Calculated properties

## amorphous Ta56Ti37Nb7 oxide
r²SCAN+rVV10 results
remark: a learned potential made the glass; this method failed its lab check; its conductivities tend to be low
Allen-Feldman thermal conductivity (600 K): 0.926 W/(m K)

## amorphous Ti50Ta26Zr24 oxide
r²SCAN+rVV10 results
remark: a learned potential made the glass; this method failed its lab check; its conductivities tend to be low
Allen-Feldman thermal conductivity (600 K): 1.13 W/(m K)

## (SiO2)0.866(K2O)0.07(TiO2)0.064 glass
r²SCAN+rVV10 results
remark: a learned potential made the glass; the cells have voids; this method failed its lab check; its conductivities tend to be low
Allen-Feldman thermal conductivity (600 K): 0.988 W/(m K)

## (SnO2)0.469(ZnO)0.389(Ga2O3)0.143 glass
r²SCAN+rVV10 results
remark: a learned potential made the glass; this method failed its lab check; its conductivities tend to be low
Allen-Feldman thermal conductivity (600 K): 0.944 W/(m K)

## Ge18Te66Se16 glass (at.%)
r²SCAN+rVV10 results
remark: a learned potential made the glass; this method failed its lab check; its conductivities tend to be low
Allen-Feldman thermal conductivity (600 K): 0.124 W/(m K)

## (SiO2)0.785(La2O3)0.105(SrO)0.11 glass
r²SCAN+rVV10 results
remark: a learned potential made the glass; this method failed its lab check; its conductivities tend to be low
Allen-Feldman thermal conductivity (600 K): 0.813 W/(m K)

## LaO1.225N0.183 glass
r²SCAN+rVV10 results
remark: a learned potential made the glass; this method failed its lab check; its conductivities tend to be low
Allen-Feldman thermal conductivity (600 K): 0.765 W/(m K)

## (HfO2)0.77(TiO2)0.23 glass
r²SCAN+rVV10 results
remark: a learned potential made the glass; this method failed its lab check; its conductivities tend to be low
Allen-Feldman thermal conductivity (600 K): 1.04 W/(m K)

## melt-quenched amorphous Ti–La–Nb–O (26.6 at.% Ti, 4.4 at.% La, 2.7 at.% Nb and 66.4 at.% O)
r²SCAN+rVV10 results
remark: a learned potential made the glass; this method failed its lab check; its conductivities tend to be low
Allen-Feldman thermal conductivity (600 K): 1.28 W/(m K)

## amorphous Sb38S24Te24Se14
r²SCAN+rVV10 results
remark: a learned potential made the glass; this method failed its lab check; its conductivities tend to be low
Allen-Feldman thermal conductivity (100 K): 0.155 W/(m K)
Allen-Feldman thermal conductivity (150 K): 0.165 W/(m K)
Allen-Feldman thermal conductivity (200 K): 0.169 W/(m K)
Allen-Feldman thermal conductivity (250 K): 0.171 W/(m K)
Allen-Feldman thermal conductivity (400 K): 0.174 W/(m K)
Allen-Feldman thermal conductivity (500 K): 0.174 W/(m K)

## Hf0.52Si0.32La0.16O1.396N0.349 glass
r²SCAN+rVV10 results
remark: a learned potential made the glass; this method failed its lab check; its conductivities tend to be low
Allen-Feldman thermal conductivity (100 K): 0.348 W/(m K)
Allen-Feldman thermal conductivity (150 K): 0.465 W/(m K)
Allen-Feldman thermal conductivity (200 K): 0.552 W/(m K)
Allen-Feldman thermal conductivity (250 K): 0.617 W/(m K)
Allen-Feldman thermal conductivity (400 K): 0.727 W/(m K)
Allen-Feldman thermal conductivity (500 K): 0.764 W/(m K)

## B59N30H11 glass (ρ = 1.821 g/cm³)
r²SCAN+rVV10 results
remark: a learned potential made the glass; this method failed its lab check; its conductivities tend to be low
Allen-Feldman thermal conductivity (100 K): 0.351 W/(m K)
Allen-Feldman thermal conductivity (150 K): 0.566 W/(m K)
Allen-Feldman thermal conductivity (200 K): 0.769 W/(m K)
Allen-Feldman thermal conductivity (250 K): 0.947 W/(m K)
Allen-Feldman thermal conductivity (400 K): 1.32 W/(m K)
Allen-Feldman thermal conductivity (500 K): 1.47 W/(m K)

## Ge17Si33S50 glass (at.%)
r²SCAN+rVV10 results
remark: a learned potential made the glass; this method failed its lab check; its conductivities tend to be low
Allen-Feldman thermal conductivity (600 K): 0.262 W/(m K)

## amorphous Al52Si35Hf13 oxide
r²SCAN+rVV10 results
remark: a learned potential made the glass; this method failed its lab check; its conductivities tend to be low
Allen-Feldman thermal conductivity (600 K): 1.17 W/(m K)

## amorphous Ge27As23Se44S6
r²SCAN+rVV10 results
remark: a learned potential made the glass; this method failed its lab check; its conductivities tend to be low
Allen-Feldman thermal conductivity (100 K): 0.140 W/(m K)
Allen-Feldman thermal conductivity (150 K): 0.150 W/(m K)
Allen-Feldman thermal conductivity (200 K): 0.154 W/(m K)
Allen-Feldman thermal conductivity (250 K): 0.156 W/(m K)
Allen-Feldman thermal conductivity (400 K): 0.158 W/(m K)
Allen-Feldman thermal conductivity (500 K): 0.159 W/(m K)

## Ge23Si18Sb18Se41 glass (at.%)
r²SCAN+rVV10 results
remark: a learned potential made the glass; this method failed its lab check; its conductivities tend to be low
Allen-Feldman thermal conductivity (600 K): 0.161 W/(m K)

## amorphous Sb59Te41
r²SCAN+rVV10 results
remark: a learned potential made the glass; this method failed its lab check; its conductivities tend to be low
Allen-Feldman thermal conductivity (100 K): 0.153 W/(m K)
Allen-Feldman thermal conductivity (150 K): 0.160 W/(m K)
Allen-Feldman thermal conductivity (200 K): 0.162 W/(m K)
Allen-Feldman thermal conductivity (250 K): 0.163 W/(m K)
Allen-Feldman thermal conductivity (400 K): 0.164 W/(m K)
Allen-Feldman thermal conductivity (500 K): 0.165 W/(m K)

## (In2O3)0.396(SnO2)0.507(Ga2O3)0.097 glass
r²SCAN+rVV10 results
remark: a learned potential made the glass; this method failed its lab check; its conductivities tend to be low
Allen-Feldman thermal conductivity (600 K): 0.891 W/(m K)

## (TiO2)0.42(ZrO2)0.331(Nb2O5)0.105(SiO2)0.144 glass
r²SCAN+rVV10 results
remark: a learned potential made the glass; this method failed its lab check; its conductivities tend to be low
Allen-Feldman thermal conductivity (600 K): 1.14 W/(m K)

## As40Se60 glass (at.%)
r²SCAN+rVV10 results
remark: a learned potential made the glass; this method failed its lab check; its conductivities tend to be low
Allen-Feldman thermal conductivity (600 K): 0.151 W/(m K)

## Ga18As22S60 glass (at.%)
r²SCAN+rVV10 results
remark: a learned potential made the glass; this method failed its lab check; its conductivities tend to be low
Allen-Feldman thermal conductivity (100 K): 0.185 W/(m K)
Allen-Feldman thermal conductivity (150 K): 0.208 W/(m K)
Allen-Feldman thermal conductivity (200 K): 0.220 W/(m K)
Allen-Feldman thermal conductivity (250 K): 0.226 W/(m K)
Allen-Feldman thermal conductivity (400 K): 0.235 W/(m K)
Allen-Feldman thermal conductivity (500 K): 0.237 W/(m K)

## amorphous Sn64Zr30Zn6 oxide
r²SCAN+rVV10 results
remark: a learned potential made the glass; this method failed its lab check; its conductivities tend to be low
Allen-Feldman thermal conductivity (600 K): 0.997 W/(m K)

## (In2O3)0.333(HfO2)0.347(ZrO2)0.32 glass
r²SCAN+rVV10 results
remark: a learned potential made the glass; this method failed its lab check; its conductivities tend to be low
Allen-Feldman thermal conductivity (600 K): 0.990 W/(m K)

## Sn15Sb33Se52 glass (at.%)
r²SCAN+rVV10 results
remark: a learned potential made the glass; this method failed its lab check; its conductivities tend to be low
Allen-Feldman thermal conductivity (100 K): 0.175 W/(m K)
Allen-Feldman thermal conductivity (150 K): 0.187 W/(m K)
Allen-Feldman thermal conductivity (200 K): 0.191 W/(m K)
Allen-Feldman thermal conductivity (250 K): 0.194 W/(m K)
Allen-Feldman thermal conductivity (400 K): 0.196 W/(m K)
Allen-Feldman thermal conductivity (500 K): 0.197 W/(m K)

## (SnO2)0.65(GeO2)0.22(ZnO)0.13 glass
r²SCAN+rVV10 results
remark: a learned potential made the glass; this method failed its lab check; its conductivities tend to be low
Allen-Feldman thermal conductivity (100 K): 0.395 W/(m K)
Allen-Feldman thermal conductivity (150 K): 0.522 W/(m K)
Allen-Feldman thermal conductivity (200 K): 0.609 W/(m K)
Allen-Feldman thermal conductivity (250 K): 0.669 W/(m K)
Allen-Feldman thermal conductivity (400 K): 0.766 W/(m K)
Allen-Feldman thermal conductivity (500 K): 0.796 W/(m K)

## amorphous Si86C14 at 2.503 g/cm³
r²SCAN+rVV10 results
remark: a learned potential made the glass; this method failed its lab check; its conductivities tend to be low
Allen-Feldman thermal conductivity (100 K): 0.417 W/(m K)
Allen-Feldman thermal conductivity (150 K): 0.570 W/(m K)
Allen-Feldman thermal conductivity (200 K): 0.662 W/(m K)
Allen-Feldman thermal conductivity (250 K): 0.717 W/(m K)
Allen-Feldman thermal conductivity (400 K): 0.792 W/(m K)
Allen-Feldman thermal conductivity (500 K): 0.812 W/(m K)

## Ga13Ge23Sb23Se41 glass (at.%)
r²SCAN+rVV10 results
remark: a learned potential made the glass; this method failed its lab check; its conductivities tend to be low
Allen-Feldman thermal conductivity (100 K): 0.161 W/(m K)
Allen-Feldman thermal conductivity (150 K): 0.171 W/(m K)
Allen-Feldman thermal conductivity (200 K): 0.176 W/(m K)
Allen-Feldman thermal conductivity (250 K): 0.178 W/(m K)
Allen-Feldman thermal conductivity (400 K): 0.180 W/(m K)
Allen-Feldman thermal conductivity (500 K): 0.181 W/(m K)

## Ge38Te24S38 glass (at.%)
r²SCAN+rVV10 results
remark: a learned potential made the glass; this method failed its lab check; its conductivities tend to be low
Allen-Feldman thermal conductivity (100 K): 0.145 W/(m K)
Allen-Feldman thermal conductivity (150 K): 0.156 W/(m K)
Allen-Feldman thermal conductivity (200 K): 0.162 W/(m K)
Allen-Feldman thermal conductivity (250 K): 0.165 W/(m K)
Allen-Feldman thermal conductivity (400 K): 0.168 W/(m K)
Allen-Feldman thermal conductivity (500 K): 0.169 W/(m K)

## (Al2O3)0.309(HfO2)0.529(Y2O3)0.162 glass
r²SCAN+rVV10 results
remark: a learned potential made the glass; this method failed its lab check; its conductivities tend to be low
Allen-Feldman thermal conductivity (600 K): 1.05 W/(m K)

## (La2O3)0.389(SrO)0.264(ZrO2)0.236(TiO2)0.111 glass
r²SCAN+rVV10 results
remark: a learned potential made the glass; this method failed its lab check; its conductivities tend to be low
Allen-Feldman thermal conductivity (100 K): 0.430 W/(m K)
Allen-Feldman thermal conductivity (150 K): 0.563 W/(m K)
Allen-Feldman thermal conductivity (200 K): 0.650 W/(m K)
Allen-Feldman thermal conductivity (250 K): 0.707 W/(m K)
Allen-Feldman thermal conductivity (400 K): 0.791 W/(m K)
Allen-Feldman thermal conductivity (500 K): 0.815 W/(m K)

## Ge25Sb20Te55 glass (at.%)
r²SCAN+rVV10 results
remark: a learned potential made the glass; this method failed its lab check; its conductivities tend to be low
Allen-Feldman thermal conductivity (600 K): 0.156 W/(m K)

## (SiO2)0.592(B2O3)0.183(TiO2)0.225 glass
r²SCAN+rVV10 results
remark: a learned potential made the glass; this method failed its lab check; its conductivities tend to be low
Allen-Feldman thermal conductivity (600 K): 0.893 W/(m K)